First-principles data

Crystal  Symmetry  Theory  Formation enthalpy [eV per atom]
Mg9Zn2O10(OH)F  P2/m  r2SCAN+rVV10  -2.74
Sc6Al4N3  Cmcm  r²SCAN  -1.19
RaNiO3  P63/mmc  r2SCAN+U  -1.82
SrNpO4  Cmmm  r²SCAN  -3.18
InPtNiBaGe  P4/nmm  r²SCAN  -0.62
Au$_{4}$GeAs$_{7}$  P1  r²SCAN  0.01
Nb$_{9}$Li$_{7}$O$_{18}$  P$\bar{6}$2m  r²SCAN  -2.59
SnRh$_{3}$  P6$_{3}$/mmc  r²SCAN  -0.27
RbMoO$_{5}$PCl  P4/nmm  r2SCAN+U  -2.26
Pd$_{3}$W  R$\bar{3}$m  r²SCAN  0.00
FeNbAs$_{4}$  Cm  r²SCAN  -0.23
HfMgAs$_{2}$  I4$_{1}$/amd  r²SCAN  -0.91